At the r²SCAN+rVV10 level, RhRuBa$_{2}$Ge$_{2}$ in P$\bar{4}$m2 shows an elastic tensor component C$_{11}$ of 125 GPa, an elastic tensor component C$_{12}$ of 42.3 GPa, an elastic tensor component C$_{13}$ of 15.8 GPa, an elastic tensor component C$_{33}$ of 15.1 GPa, an elastic tensor component C$_{44}$ of 10.8 GPa and an elastic tensor component C$_{66}$ of 61.0 GPa.
According to r²SCAN+rVV10, BaYAuTe3 in P21/m has an elastic tensor component C$_{11}$ of 44.2 GPa, an elastic tensor component C$_{12}$ of 26.0 GPa, an elastic tensor component C$_{13}$ of 31.7 GPa, an elastic tensor component C$_{22}$ of 81.4 GPa, an elastic tensor component C$_{23}$ of 25.3 GPa and an elastic tensor component C$_{33}$ of 62.8 GPa.
According to r²SCAN+rVV10, Ta$_{2}$HfSe$_{4}$S$_{2}$ in Pm has an elastic tensor component C$_{11}$ of 164 GPa, an elastic tensor component C$_{12}$ of 55.5 GPa, an elastic tensor component C$_{13}$ of 7.9 GPa, an elastic tensor component C$_{22}$ of 167 GPa, an elastic tensor component C$_{23}$ of 7.6 GPa and an elastic tensor component C$_{33}$ of 43.0 GPa.
At the r²SCAN+rVV10 level, ordered TlI$_{0.4}$Br$_{0.6}$ in C2/m shows an elastic tensor component C$_{46}$ of -3.2 GPa.
According to DFT (r2SCAN), Al$_{24}$Pt$_{9}$Er$_{4}$ in P$\bar{1}$ has an elastic tensor component C$_{24}$ of -1.0 GPa, an elastic tensor component C$_{25}$ of 0.0 GPa, an elastic tensor component C$_{26}$ of -1.3 GPa, an elastic tensor component C$_{34}$ of -0.4 GPa, an elastic tensor component C$_{35}$ of 0.5 GPa and an elastic tensor component C$_{36}$ of -1.4 GPa.
At the DFT (r2SCAN) level, Bi$_{3}$Au$_{8}$Ca in R3m shows an elastic tensor component C$_{11}$ of 135 GPa, an elastic tensor component C$_{12}$ of 88.9 GPa, an elastic tensor component C$_{13}$ of 79.4 GPa, an elastic tensor component C$_{33}$ of 140 GPa, an elastic tensor component C$_{44}$ of 20.6 GPa and an elastic tensor component C$_{14}$ of -2.8 GPa.
At the DFT (r2SCAN) level, Tl2PdF6 in P-3m1 shows an elastic tensor component C$_{11}$ of 56.0 GPa, an elastic tensor component C$_{12}$ of 30.0 GPa, an elastic tensor component C$_{13}$ of 22.2 GPa, an elastic tensor component C$_{33}$ of 40.0 GPa, an elastic tensor component C$_{44}$ of 11.3 GPa and an elastic tensor component C$_{14}$ of -2.8 GPa.
At the DFT (r2SCAN) level, V$_{6}$Cu$_{11}$O$_{26}$ in P$\bar{1}$ shows an elastic tensor component C$_{24}$ of -2.6 GPa, an elastic tensor component C$_{25}$ of 2.9 GPa, an elastic tensor component C$_{26}$ of 16.6 GPa, an elastic tensor component C$_{34}$ of -6.6 GPa, an elastic tensor component C$_{35}$ of -1.4 GPa and an elastic tensor component C$_{36}$ of 11.7 GPa.
At the DFT (r2SCAN) level, BaTi5O11 in P21/c shows an elastic tensor component C$_{46}$ of -6.4 GPa.
At the DFT (r2SCAN) level, AgPd$_{3}$Mg$_{2}$ in P$\bar{3}$m1 (remark: elastically unstable) shows an elastic tensor component C$_{11}$ of 180 GPa, an elastic tensor component C$_{12}$ of 102 GPa, an elastic tensor component C$_{13}$ of 68.6 GPa, an elastic tensor component C$_{33}$ of 216 GPa, an elastic tensor component C$_{44}$ of 18.5 GPa and an elastic tensor component C$_{14}$ of -38.0 GPa.
At the DFT (r2SCAN) level, In$_{4}$AuPt$_{2}$ in R$\bar{3}$m shows an elastic tensor component C$_{11}$ of 110 GPa, an elastic tensor component C$_{12}$ of 88.4 GPa, an elastic tensor component C$_{13}$ of 86.1 GPa, an elastic tensor component C$_{33}$ of 171 GPa, an elastic tensor component C$_{44}$ of 33.8 GPa and an elastic tensor component C$_{14}$ of 1.5 GPa.
According to DFT (r2SCAN), CaGa2S4 in Fddd has an elastic tensor component C$_{44}$ of 14.6 GPa, an elastic tensor component C$_{55}$ of 24.4 GPa and an elastic tensor component C$_{66}$ of 33.9 GPa.
At the DFT (r2SCAN) level, Cd$_{2}$PdSr in Cmcm shows an elastic tensor component C$_{44}$ of 19.2 GPa, an elastic tensor component C$_{55}$ of 25.2 GPa and an elastic tensor component C$_{66}$ of 23.7 GPa.
At the r²SCAN+rVV10 level, MnSrBaSe$_{3}$ in Cmcm (remark: elastically unstable) shows an elastic tensor component C$_{11}$ of 79.8 GPa, an elastic tensor component C$_{12}$ of 29.4 GPa, an elastic tensor component C$_{13}$ of 14.8 GPa, an elastic tensor component C$_{22}$ of 53.3 GPa, an elastic tensor component C$_{23}$ of 16.1 GPa and an elastic tensor component C$_{33}$ of 51.8 GPa.
At the DFT (r2SCAN) level, BiYO$_{4}$ in P2$_{1}$/c shows an elastic tensor component C$_{44}$ of 72.2 GPa, an elastic tensor component C$_{55}$ of 61.8 GPa, an elastic tensor component C$_{66}$ of 25.0 GPa, an elastic tensor component C$_{15}$ of 29.5 GPa, an elastic tensor component C$_{25}$ of 23.5 GPa and an elastic tensor component C$_{35}$ of 10.4 GPa.
At the DFT (r2SCAN) level, Ga$_{4}$Co$_{3}$Mg$_{2}$ in Fmmm (remark: elastically unstable) shows an elastic tensor component C$_{44}$ of 49.8 GPa, an elastic tensor component C$_{55}$ of -19.1 GPa and an elastic tensor component C$_{66}$ of 63.5 GPa.
At the r²SCAN+rVV10 level, C$_{8}$H$_{16}$CuN$_{8}$Ni in P$\bar{1}$ shows an elastic tensor component C$_{44}$ of 10.6 GPa, an elastic tensor component C$_{55}$ of 10.5 GPa, an elastic tensor component C$_{66}$ of 9.2 GPa, an elastic tensor component C$_{14}$ of 0.8 GPa, an elastic tensor component C$_{15}$ of 1.4 GPa and an elastic tensor component C$_{16}$ of -2.3 GPa.
At the DFT (r2SCAN) level, InZr$_{6}$Sc in P4/mmm shows an elastic tensor component C$_{11}$ of 125 GPa, an elastic tensor component C$_{12}$ of 74.9 GPa, an elastic tensor component C$_{13}$ of 69.5 GPa, an elastic tensor component C$_{33}$ of 133 GPa, an elastic tensor component C$_{44}$ of 56.7 GPa and an elastic tensor component C$_{66}$ of 60.0 GPa.
According to DFT (r2SCAN), Sr$_{2}$SeO$_{4}$F$_{2}$ in C2/c has an elastic tensor component C$_{46}$ of 9.3 GPa.
At the DFT (r2SCAN) level, PdLa$_{2}$BaO$_{5}$ in P4/mbm shows an elastic tensor component C$_{11}$ of 186 GPa, an elastic tensor component C$_{12}$ of 99.4 GPa, an elastic tensor component C$_{13}$ of 78.6 GPa, an elastic tensor component C$_{33}$ of 227 GPa, an elastic tensor component C$_{44}$ of 44.5 GPa and an elastic tensor component C$_{66}$ of 62.3 GPa.
At the DFT (r2SCAN) level, TlMg$_{2}$ in P$\bar{6}$2m shows an elastic tensor component C$_{11}$ of 70.2 GPa, an elastic tensor component C$_{12}$ of 31.6 GPa, an elastic tensor component C$_{13}$ of 36.0 GPa, an elastic tensor component C$_{33}$ of 50.2 GPa and an elastic tensor component C$_{44}$ of 14.8 GPa.
At the DFT (r2SCAN) level, Fe2Pt3Al in Cmmm shows an elastic tensor component C$_{11}$ of 307 GPa, an elastic tensor component C$_{12}$ of 182 GPa, an elastic tensor component C$_{13}$ of 157 GPa, an elastic tensor component C$_{22}$ of 303 GPa, an elastic tensor component C$_{23}$ of 156 GPa and an elastic tensor component C$_{33}$ of 311 GPa.
According to DFT (r2SCAN), ZrNi12B6 in R-3m has an elastic tensor component C$_{11}$ of 360 GPa, an elastic tensor component C$_{12}$ of 186 GPa, an elastic tensor component C$_{13}$ of 163 GPa, an elastic tensor component C$_{33}$ of 365 GPa, an elastic tensor component C$_{44}$ of 110 GPa and an elastic tensor component C$_{14}$ of -31.9 GPa.
At the DFT (r2SCAN) level, IrRhCa in Imma shows an elastic tensor component C$_{11}$ of 265 GPa, an elastic tensor component C$_{12}$ of 101 GPa, an elastic tensor component C$_{13}$ of 142 GPa, an elastic tensor component C$_{22}$ of 245 GPa, an elastic tensor component C$_{23}$ of 109 GPa and an elastic tensor component C$_{33}$ of 222 GPa.
According to r²SCAN+rVV10, Ag$_{2}$SiF$_{7}$ in C2/c has an elastic tensor component C$_{11}$ of 135 GPa, an elastic tensor component C$_{12}$ of 50.5 GPa, an elastic tensor component C$_{13}$ of 18.1 GPa, an elastic tensor component C$_{22}$ of 78.4 GPa, an elastic tensor component C$_{23}$ of 33.1 GPa and an elastic tensor component C$_{33}$ of 108 GPa.
According to DFT (r2SCAN), SnPt$_{2}$Y in P6$_{3}$/mmc has an elastic tensor component C$_{11}$ of 231 GPa, an elastic tensor component C$_{12}$ of 131 GPa, an elastic tensor component C$_{13}$ of 91.1 GPa, an elastic tensor component C$_{33}$ of 196 GPa and an elastic tensor component C$_{44}$ of 53.8 GPa.
According to DFT (r2SCAN), Cu2Au8Al in C2/m has an elastic tensor component C$_{44}$ of 29.4 GPa, an elastic tensor component C$_{55}$ of 13.1 GPa, an elastic tensor component C$_{66}$ of 40.2 GPa, an elastic tensor component C$_{15}$ of -8.7 GPa, an elastic tensor component C$_{25}$ of 10.1 GPa and an elastic tensor component C$_{35}$ of 1.1 GPa.
At the r²SCAN+U level, MgNiW2O8 in P1 shows an elastic tensor component C$_{24}$ of -9.9 GPa, an elastic tensor component C$_{25}$ of -8.7 GPa, an elastic tensor component C$_{26}$ of 7.9 GPa, an elastic tensor component C$_{34}$ of -11.2 GPa, an elastic tensor component C$_{35}$ of -9.4 GPa and an elastic tensor component C$_{36}$ of -7.6 GPa.
At the DFT (r2SCAN) level, La2Ag3InGa4 in P-4m2 shows an elastic tensor component C$_{11}$ of 132 GPa, an elastic tensor component C$_{12}$ of 36.5 GPa, an elastic tensor component C$_{13}$ of 65.9 GPa, an elastic tensor component C$_{33}$ of 115 GPa, an elastic tensor component C$_{44}$ of 43.2 GPa and an elastic tensor component C$_{66}$ of 31.5 GPa.
At the DFT (r2SCAN) level, TaLi$_{3}$O$_{4}$ in P2/c shows an elastic tensor component C$_{46}$ of -29.3 GPa.
According to DFT (r2SCAN), Sc6In2B in Fm-3m has an elastic tensor component C$_{11}$ of 125 GPa, an elastic tensor component C$_{12}$ of 42.9 GPa and an elastic tensor component C$_{44}$ of 60.3 GPa.
According to DFT (r2SCAN), HgEr in Pm$\bar{3}$m has an elastic tensor component C$_{11}$ of 106 GPa, an elastic tensor component C$_{12}$ of 64.9 GPa and an elastic tensor component C$_{44}$ of 42.4 GPa.